Crystal  System  Theory  d_min(Cl_ads-Ti_surf) [Å]
Cl2 on the bare TiN(100) surface  coverage 0.86 per nm², reacted: split into 2 × Cl (on Ti), 1 Cl-Cl bond opened  r2SCAN+rVV10  2.31